Calculated properties

compound  system  method  remark  result
bare wurtzite ZnO(10-10)  ordered monolayer of the thiol C12H10S (R-SH → RS* + H*, R = biphenyl-4-yl, H* on a surface anion)  r²SCAN+rVV10 on rev-vdW-DF2 geometries  this kind of calculation missed its lab check  energetically most favorable coverage on a per-molecule basis (out of 2.39, 2.98 and 3.98) 2.39 molecules/nm²
bare GaN(10-10)  ordered monolayer of the thiol C6H6S (R-SH → RS* + H*, R = phenyl, H* on a surface anion)  BEEF-vdW on rev-vdW-DF2 geometries  this kind of calculation missed its lab check  energetically most favorable coverage on a per-molecule basis (out of 2.43, 3.04 and 4.06) 2.43 molecules/nm²
adsorbate-free Al(111) surface  ordered monolayer of the carboxylic acid C19H38O2 (R-COOH → RCOO* + ½ H2, R = octadecyl)  r²SCAN+rVV10 on rev-vdW-DF2 geometries  this kind of calculation missed its lab check  energetically most favorable coverage on a per-molecule basis (out of 3.63, 4.15 and 4.84) 4.15 molecules/nm²